Q: What does DFT (r2SCAN) give for the (11-20) surface of AuBi2Sb [R-3m] (10.7 Å film)?
A: The WF is 4.37 eV.

Q: What does DFT (r2SCAN) give for the (010) surface of CaAuInGa [Cmc21] (5.3 Å film)?
A: The WF is 3.24 eV.

Q: What does r²SCAN+SOC give for the (001) face of Cu1 Ni1 [I4_1/amd, no. 141] (5.2 Å film)?
A: The WF is 4.86 eV.

Q: What does hybrid DFT (HSE06) give for the (10-10) face of Au1 Co1 Cu1 Sn3 [P-3m1, no. 164] (3.5 Å film)?
A: The WF is 4.46 eV.

Q: What does DFT-PBEsol give for the (001) surface of TaNi [P4/nmm] (5.8 Å film)?
A: The WF is 4.61 eV.

Task: estimate the hybrid DFT (HSE06) result for the (110) surface of MgRh2Si [Fm-3m] (8.4 Å film).
Answer: WF 4.26 eV

Q: What does DFT-PBEsol give for the (100) face of Si2 Ta1 Zr2 [P4/mbm, no. 127] (6.8 Å film)?
A: The WF is 3.78 eV.

Task: estimate the DFT (r2SCAN) result for the (100) face of Al5 Ni2 Ti1 [I4/mmm, no. 139] (3.9 Å film).
Answer: WF 4.44 eV

Q: What does r²SCAN+rVV10 give for the (111) surface of Ti6In2O [Fm-3m] (9.5 Å film)?
A: The WF is 4.58 eV.

Q: What does DFT-PBEsol give for the (11-20) face of Ag1 Mg7 Pd2 [P3m1, no. 156] (9.2 Å film)?
A: The WF is 3.59 eV.

Q: What does hybrid DFT (HSE06) give for a (100) film of Ta5Ga3 (about 10 Å thick, with Ge for the outermost Ga)?
A: The WF is 4.42 eV.

Q: What does r²SCAN+rVV10 give for the (11-20) face of Ni2 Rh1 Te6 [P-31m, no. 162] (10.1 Å film)?
A: The WF is 4.91 eV.

Q: What does optB88-vdW give for a (100) film of Rb3NiO2 (about 9 Å thick, with Cs for the outermost Rb)?
A: The WF is 1.08 eV.

Task: estimate the DFT (r2SCAN) result for the (100) surface of BaPt2Ga2 [P4/nmm] (4.4 Å film) (remark: doubtful).
Answer: WF 3.12 eV

Task: estimate the rev-vdW-DF2 result for the (110) face of Ir5 Mo1 Ti4 [P4/mmm, no. 123] (8.1 Å film).
Answer: WF 4.50 eV

Task: estimate the WC result for a (100) thin film of Ca1 Ni1 P2 Pd1 (about 8 Å thick, with La for the outermost Ca).
Answer: WF 3.41 eV

Q: What does DFT-PBEsol give for the (001) face of Cu1 Mg5 Rh6 [Immm, no. 71] (13.0 Å film)?
A: The WF is 4.19 eV.

Task: estimate the r²SCAN+SOC result for the (001) face of Ni1 Rh8 [I4/mmm, no. 139] (3.8 Å film).
Answer: WF 5.19 eV

Task: estimate the mTASK result for the (10-11) face of Ga2 Pt2 Rh1 [P-3m1, no. 164] (8.8 Å film).
Answer: WF 4.72 eV

Q: What does DFT (r2SCAN) give for a (110) film of MnAl4 (about 9 Å thick ({210} on the underlying cubic axes)) (remark: doubtful)?
A: The WF is 4.29 eV.

Q: What does DFT-PBEsol give for the (110) face of Mo1 N2 W2 Zr1 [P4mm, no. 99] (8.5 Å film)?
A: The WF is 3.98 eV.

Task: estimate the hybrid DFT (HSE06) result for a (110) thin film of lanthanum monoantimonide (LaSb) (about 15 Å thick, with Y for the outermost La) (remark: doubtful).
Answer: WF 3.86 eV

Q: What does DFT (r2SCAN) give for the (100) face of Co3 Ti1 [I4/mmm, no. 139] (3.6 Å film) (remark: doubtful)?
A: The WF is 3.69 eV.

Task: estimate the DFT-PBEsol result for the (100) face of Al1 Ca6 Mg5 [Immm, no. 71] (8.2 Å film).
Answer: WF 3.19 eV

Task: estimate the DFT (r2SCAN) result for the (100) face of In1 Pt5 [C2/m, no. 12] (9.2 Å film).
Answer: WF 5.31 eV

Task: estimate the DFT (r2SCAN) result for a Sn-for-Ga substitution (Sn_{Ga}) in a sheet of Ga1 Ni3 Te2 (25% Sn).
Answer: WF 4.37 eV

Task: estimate the HSE12 result for a (001) thin film of Ca1 Pd2 Sn1 (about 11 Å thick (on the ordered crystal's own axes), with Mg for the outermost Ca) (remark: doubtful).
Answer: WF 4.00 eV

Q: What does hybrid DFT (HSE06) give for the (001) surface of Mg3Pd3Ga2 [Cmcm] (13.1 Å film)?
A: The WF is 4.31 eV.

Task: estimate the hybrid DFT (HSE06) result for a (010) thin film of Rh2 Sc7 Se2 (about 14 Å thick (on the ordered crystal's own axes), with Co for the outermost Rh) (remark: doubtful).
Answer: WF 3.95 eV

Q: What does hybrid DFT (HSE06) give for the (010) face of Al5 Cu1 Rh6 [Cmmm, no. 65] (18.8 Å film)?
A: The WF is 4.78 eV.

Task: estimate the DFT (r2SCAN) result for the (001) face of Ag1 Au1 Te1 [C2/m, no. 12] (16.7 Å film).
Answer: WF 5.04 eV

As measured, Bi (R-3m) has a work function of 4.4 eV (average of many determinations).
Q: What does GAM give for the (11-20) face of elemental bismuth (Bi) [P6_3/mmc, no. 194] (10.7 Å film)?
A: The WF is 3.83 eV.